DFT results

Formula  Symmetry  System  Method  Remark  Result
gas-phase dissociative electron attachment e⁻ + ZrCl3(NMe2) → ZrCl3⁻ + NMe2  -  -  ωB97M-V//ωB97X-D3(BJ)  not checked against measurements; a ground state's spin is unsure  0 K thermochemical limit for the reaction 2.40 eV
removal of one oxygen atom from an isolated CrO2I2 molecule to leave CrOI2  -  -  CCSD(T)//ωB97X-D3(BJ)  not checked against measurements; some of this molecule's thresholds have a large triples correction; spin-contaminated  bond cleavage energy at 0 K 4.69 eV
anatase TiO2 with 1 Er for Ti and 1 interstitial H in 8 formula units  -  lowest arrangement found, stress-free  r²SCAN+rVV10  this method missed its lab check; these methods wrongly put other TiO2 phases below rutile  total-energy difference (this phase minus rutile) 9.8 meV per formula unit
amorphous SiOCN with 11% H (modelled as Si40O40N18C10H14)  -  one HF molecule, at one cell's bottleneck, in a ring of 7 Si, 2 N and 5 O atoms, centred 1.57 Å from the nearest atom of the undisturbed glass, closest contact H to O 1.43 Å  transition-state theory on r²SCAN+rVV10  not checked against measurements; the glass is a bond-switching model; for the intact gas, which may also react with the glass; uncertain by an order of magnitude or more; a real film may be far more permeable  log10 P at 200 °C for that cell (dilute-gas permeability P in mol/(m·s·Pa)) -24.6; log10 P at 400 °C for that cell (dilute-gas permeability P in mol/(m·s·Pa)) -21.9
pristine Ru(0001)  -  reaction HfCp(NMe2)3 → C11H22HfN3* + H* (by C-H scission; HfCp(NMe2)3 = (cyclopentadienyl)tris(dimethylamido)hafnium) at a full inhibitor layer of acetic acid (bound by AcOH → C2H3O2* + ½ H2; 7.6 per nm²), supercell area of 1.57 nm²  r²SCAN+rVV10  not checked against measurements; from a constrained structure, not a true saddle; the inhibitors move aside, over an unknown barrier  transition-state energy relative to the separated reactants 3.81 eV; activation energy E_a referenced to the adsorbed state 4.40 eV; ΔE_TS, inhibited minus uninhibited surface, each at its best site 6.86 eV
F-covered monoclinic HfO2(-111), 18.3 F atoms/nm²  -  reaction HfCl* + F* + HCl(g) → HfCl2* + HF(g) at a top Hf atom (originally bonded to already come out onto the surface, 6.3 Å from its site, and has 6 F), rebuilt surface structure, A_cell = 1.31 nm²  rev-vdW-DF2//r²SCAN+rVV10  not checked against measurements; the surface has many rebuilt forms, and lower ones may exist; the surface is metastable, as it has a lower form  reaction energy of the ligand's uptake 0.26 eV
gas-phase ion-pair formation e⁻ + GaMe2(OSiH3) → GaMe(OSiH3)⁺ + CH3⁻ + e⁻  -  -  r²SCAN-D4//ωB97X-D3(BJ)  not checked against measurements  0 K thermochemical limit for the reaction 9.83 eV
Bi-doped 3C-SiC (F-43m, 4.5×10²⁰ cm⁻³, 0.926% of Si sites substituted)  -  neutral dopants arranged periodically, fixed undoped r2SCAN cell, without spin-orbit interaction  DFT (r2SCAN)  not checked against measurements  E_F − E_C (undoped host with the same number of electrons in jellium) 0.305 eV
clean (110)-oriented RuAl surface  -  surface Ru atom (bonded to 6 Al and 4 Ru, and to N of the adsorbate; 0.3 Å above the adsorbate-free surface's top heavy atom; one of 2 alike) beside intact adsorbed Ti(NMe2)4, 1.00 nm⁻² coverage  r²SCAN on r²SCAN+rVV10 geometries  -  Bader charge on Ru in the ground state -1.50 e; Q_Bader of Ru (final state, incl. core-hole charge) -1.37 e
Cr(CO)6 adsorbed on H-terminated Si(111), with one H on each top Si atom  -  adsorbed as the whole molecule, 0.87 per square nanometre  ωB97M-V//r²SCAN+rVV10  not checked against measurements  E_slab+ads − E_slab − E_ads,free -0.34 eV
gaseous Ru(MeCp)  -  name: (methylcyclopentadienyl)ruthenium  B2GP-PLYP-D3(BJ)//ωB97X-D3(BJ)  not checked against measurements  adiabatic ionization potential 5.42 eV; vertical EA 0.47 eV
reaction Ir(cod)(Cp)* → Ir(cyclo[CCHCHCHCH])(cod)* + H* on Ir(111)  -  cod: 1,5-cyclooctadiene  rev-vdW-DF2  this method missed its lab check; the barrier may be too low, as DFT didn't follow the whole path  forward barrier E_a,fwd, referenced to the adsorbed reactant 0.00 eV; E_TS relative to the gas-phase reactant -1.22 eV
amorphous phase of InGaZnO4 (270 K/ps quench)  -  O atom (bonded to 2 In and 2 Zn; 2.84 Å from the defect) at an O vacancy holding two H (charge +2; as one H on metal and a hydroxyl; the missing O was bonded to 1 In, 1 Ga and 2 Zn; nearest metals Ga at 1.8 Å, In at 2.1 Å, Zn at 2.4 Å, Zn at 2.5 Å and In at 3.5 Å)  LAK on r²SCAN geometries  such values missed their lab check; a learned potential made the glass  ¹⁷O quadrupole coupling C_Q (eQV_zz/h) 1.49 MHz
gas-phase dissociative ionization e⁻ + AlMe2(O2CH) → AlMe(O2CH) + CH3⁺ + 2 e⁻  -  -  CCSD(T)//ωB97X-D3(BJ)  not checked against measurements  0 K thermochemical limit for the reaction 13.51 eV
MgO  -  Au_Mg, charge state -1  DFT (r2SCAN)  -  on-site IFC of Au (isotropic) 7.1 eV/Å²
gaseous PH2(NHtBu)  -  name: (tert-butylamino)phosphine  ωB97M-V without VV10//ωB97X-D3(BJ)  not checked against measurements  orientationally averaged static electronic polarizability 12.9 Å3
SiH4 adsorbate on a clean NiO(100) substrate  -  adsorbed as the whole molecule, 0.73 per square nanometre  rev-vdW-DF2//r²SCAN+rVV10  not checked against measurements; no Hubbard U  E_slab+ads − E_slab − E_ads,free -0.77 eV
amorphous Al2O3 with 7.2 OH/nm²  -  H2 adsorbed on a full inhibitor layer of (diethylamino)trimethylsilane (bound by SiMe3(NEt2) + H* → SiC3H9* + C4H11N; 2.7 per nm²), supercell area of 1.11 nm²  transition-state theory on optB88-vdW//r²SCAN+rVV10  r2SCAN+rVV10 missed its lab check on layers' densities and losses; one patch of a glass that a learned potential made; the slab has a lower form  log10 of the molecular desorption rate constant in s⁻¹ at 150 °C 12.9; log10 of the molecular desorption rate constant in s⁻¹ at 250 °C 12.9; log10 of the molecular desorption rate constant in s⁻¹ at 350 °C 12.9; log10 of the molecular desorption rate constant in s⁻¹ at 450 °C 12.8
amorphous 4:2:3 indium-gallium-zinc oxide  -  O atom (neighbours Ga at 1.87 Å (which has 4 O), In at 2.04 Å (5 O), In at 2.19 Å (6 O)), quenched structure 1, no defects, broadening of 1 eV, energy axis shifted so the ZnO peak matches experiment  r²SCAN with a full core hole  not checked against measurements; a learned potential made the glass  oxygen K-edge photoabsorption cross section at peak 1 of 2 1.02 Mb; maximum cross-section σ_max of O K-edge absorption peak 2 of 2 0.94 Mb
rhombohedral Pd7P3  R-3  -  rev-vdW-DF2  -  maximum phonon frequency without non-analytical term correction (NAC) 396 cm⁻¹; zero-point vibrational energy (ZPVE) 0.031 eV atom⁻¹; S_vib at 298 K per mole of formula units 360.6 J/(mol K)
beryllium-doped wurtzite ZnO (25% of cation sites)  -  (0001) film, ε_xx = ε_yy = 0%, single SQS cell (Zn36Be12O48), single ferroelectric domain  DFT (r2SCAN)  the same calculation in r2SCAN+rVV10 missed its lab check  d33,f along the film normal 4.07 pm/V
2H-WS2  P63/mmc  Na on W's site, in the growth that favours it most, with chemical potentials relative to the elements of -1.89 eV for Na and -2.49 eV for W  r²SCAN+rVV10 with HSE06 band edges  the defect may not keep this charge in a larger cell; an unsure finite-size correction; not checked against measurements  formation energy at the VBM for charge state -4 9.22 eV
Al(C2H5)3 on the mixed aluminum/nickel-terminated NiAl (110) surface  -  -  r²SCAN+rVV10//rev-vdW-DF2  the same calculation in rev-vdW-DF2 missed its lab check on binding energies  ΔG of adsorption at 200 °C and a pressure of 10 Pa, harmonic adsorbate model 0.06 eV; ΔG of adsorption at 300 °C and a pressure of 10 Pa, harmonic adsorbate model 0.35 eV; ΔG of adsorption at 400 °C and a pressure of 10 Pa, harmonic adsorbate model 0.64 eV
H interstitial (H_i) near the interface, m-HfO2(001) on a-SiO2  -  0.5 Å into the amorphous SiO2 from interface 1, bonded to 1 O at charge +1, bonded to 2 Hf at charge -1, Fermi level at the VBM of monoclinic HfO2, against H2 molecules  hybrid DFT (HSE06)  one site in one model; the H stays a proton, with its electrons on the stack's own atoms; not checked against measurements  formation energy of the defect with charge q = 0 1.59 eV
Fe on free-standing 1L h-BN with an H-passivated single-ring hexavacancy, one H on each of its 6 edge atoms  -  adsorption site, 72-atom periodic sheet  HSE06+rVV10 on r²SCAN+rVV10 geometries  -  highest occupied level relative to vacuum on the atom side -4.19 eV; lowest unoccupied eigenvalue aligned to the electrostatic vacuum potential on the atom's side -2.00 eV
Cu at the coincidence interface of Al(111) with Al2-terminated α-Al2O3(0001)  -  most stable interstitial configuration, interfacial area of 0.83 nm² per solute, 3:1 surface-cell matching, rotated 30°, strains of 2.8% and 2.8% applied to Al2O3  DFT (r2SCAN)  not checked against measurements; an idealized interface, with no sites tried inside the Al2O3; the interface's composition is only metastable  solute segregation energy, referenced to a substitutional site in bulk Al (negative values favour segregation) 1.21 eV
isolated neutral Au–Hg diatomic system  -  lowest electronic state found, unrestricted calculation  scalar-relativistic PBE0  unlike r2SCAN's  N_α − N_β at R = 0.45 Å 3
the aqueous cleavage of the Ga-N bond of Ga(OH)2(H2O)-NHGa(OH)2(H2O) (a cluster model of GaN) by H2SO4  -  3 further explicit waters, etchant at 1 mol/L, its parts already together, a path on which the metal first binds the new group  ωB97M-V/SMD//B3LYP-D4  this method missed its lab check; the vibrations don't confirm a saddle; includes the metal's uptake of water; the metal may hold too few waters; forms with a further bridge, which can be much lower, were left out  electronic energy of the first transition state (Ga–O bond formation with hydrogen transfer) with respect to the isolated reactants -106.5 kJ mol⁻¹
GaAs  -  Y_Ga, neutral charge state  HSE06 (partly with r²SCAN force constants) + T-matrix and Boltzmann transport  the same calculation in r2SCAN missed its lab check; from a small supercell, whose images affect the defect strongly  defect concentration at which κ_latt(300 K) is 10% below its defect-free value 3.7e+18 cm^-3; defect concentration at which κ_latt(300 K) is 50% below its defect-free value 9.8e+19 cm^-3
Al(N(CH3)2)2F* → Al(N(CH3)2)2* + F* on the Al-terminated Al3Ta(110) surface  -  -  harmonic transition-state theory on optB88-vdW//rev-vdW-DF2  the same calculation in rev-vdW-DF2 missed its lab check on barriers  log10 of the rate constant of the forward reaction in s⁻¹ at 200 °C 4.9; log10 of the rate constant of the forward reaction in s⁻¹ at 300 °C 6.4; log10 of the rate constant of the forward reaction in s⁻¹ at 400 °C 7.5; log10 k_b (s⁻¹ per site, unit coverages) at 300 °C 12.4; log10 of the probability of reaction per surface impingement from the gas at 300 °C 0.0
Rh(CH2CHCH2)(CO)2* → Rh(CH2CHCH2)(CO)* + CO* on Si-terminated RhSi(011) (MnP type, lattice parameters b < a < c)  -  -  rev-vdW-DF2  -  Rh-C bond length in the transition state (breaking bond) 4.05 Å; magnitude of the imaginary frequency at the transition state in the rigid-slab approximation 91 cm⁻¹; net Bader charge on the adsorbate in the activated complex -1.08 e; ZPVE correction to the forward barrier height -0.05 eV
the reaction SiClOC(CH3)(CHC(CH3)(O))* → acac* + SiCl* on Si-terminated IrSi(011) (axes b < a < c)  -  acac: acetylacetonate  rev-vdW-DF2  -  O-Si bond length in the transition state (breaking bond) 2.30 Å; magnitude of the imaginary frequency at the transition state in the rigid-slab approximation 68 cm⁻¹; net Bader charge on the adsorbate in the activated complex -0.18 e; ZPVE correction to the forward barrier height -0.07 eV